Calculated properties

## cubic yttria in Ia-3, pair made of Al at the Y position and N at the O position, energetically preferred configuration in each charge state
hybrid DFT (HSE06) results
remark: not checked against measurements
lowest principal value of the force dipole tensor at defect charge q = -1, Fermi level at the top of the valence band (positive when it dilates the crystal): -11.0 eV
second-largest principal value of the elastic dipole tensor Pij at q = -1 with the Fermi level at the valence band edge (positive sign for expansion): -9.6 eV
maximum eigenvalue of the elastic dipole tensor Pij for q = -1 and EF = E_VBM (positive = expansive): -6.3 eV

## m-zirconium dioxide, N at an interstitial site, total spin moment of 1 μB in the +2 charge state and 0 μB in the +1 charge state
DD-r2SCAN + one-dimensional multiphonon theory with HSE06 coupling results
remark: the host also self-traps holes; depends on where the coupling is taken; such values missed their lab check badly, and real capture can be far faster
direct MPE hole capture cross section at 300 K (initial charge +1): 4e-17 cm²

## gas-phase reaction MgCp(OSiMe3) → MgCp + OSiMe3
a collision-limit estimate on r2SCAN-D4//PBE0-D3(BJ) results
remark: not checked against measurements
log10 of an upper bound on the high-pressure rate constant in s⁻¹ at 200 °C: -32.6
log10 of an upper bound on the high-pressure rate constant in s⁻¹ at 300 °C: -23.7
log10 of an upper bound on the high-pressure rate constant in s⁻¹ at 400 °C: -17.4

## hexagonal gallium nitride, Ag at the Ga position, charge +1, spin 3/2, about C3v symmetry, nucleus: Ag with 4 N at 2.14 Å, part of the defect and with the most spin
r2SCAN on HSE06 geometries results
remark: transition-metal guests' couplings missed their lab check; the orbital term is left out, and may be large
¹⁰⁷Ag dipolar hyperfine coupling T (A∥ = a_iso + 2T): -0.33 MHz

## a bilayer of ZrSSe (S-Zr-Se from the bottom) on SnSe2 in AbC BaC stacking, sites lettered from the bottom, anions in capitals, strained to a common lattice
DFT (LDA) results
remark: not checked against measurements
VB edge position relative to E_vac on the upper side: -6.074 eV
CBM energy referenced to the top-surface vacuum level: -5.506 eV

## iridium interstitial in amorphous Zn2SiO4, charge q = 0, average of all cells
DFT (r2SCAN) results
remark: not checked against measurements; a learned potential made the glass; charge or spin leaves the guest in some cells
overall barrier to travel 10 Å from the most stable position: 2.48 eV

## hexagonal TaN (tantalum nitride) in P-6m2, free-standing (0001) nanofilm (thickness 1.3 nm), 9 atomic layers, Ta-terminated on both sides, ordered H adlayer of 6.7 atoms/nm² on the top surface, T = 300 K, transport along [11-20]
PBEsol + non-self-consistent spin-orbit coupling on rescaled r2SCAN geometries results
remark: not checked against measurements; a slightly lower magnetic state may exist; for the clean film: functionals differ widely on its moments
ballistic conductance normalized to the clean-film value in the same crystallographic direction: 0.611

## β-Ga2O3(100) slab in vacuum (6 cation layers, bulk space group C2/m), 1 aluminum in place of gallium per 35 Å² cell, second cation layer, clean surfaces, 2×1, Miller indices from a 12.2×3.0×5.8 Å cell
one-shot HSE06 on r2SCAN+rVV10 orbitals and geometries results
remark: not checked against measurements
solution energy (taking up corundum and giving off β-Ga2O3): 0.099 eV per Al